Calculated properties

| Compound | Space group | Case | Theory | Result |
|---|---|---|---|---|
| PdSc | - | (110)-oriented film, around 9 Å in thickness | r2SCAN | density of states within about 0.2 eV of the Fermi level 0.828 states/eV per atom |
| Cu2Ag3 (101) surface | P4/mmm, tetragonal | film thickness 11.1 Å | HISS | density of states within about 0.2 eV of the Fermi level 0.227 states/eV per atom |
| Y2C (001) surface | Fd-3m, cubic | film thickness 7.7 Å | r2SCAN | density of states within about 0.2 eV of the Fermi level 0.590 states/eV per atom |
| PtCaP | P-6m2, hexagonal | - | r2SCAN | density of states within about 0.2 eV of the Fermi level 0.377 states/eV per atom; mean Fermi velocity 7.309 10⁵ m/s |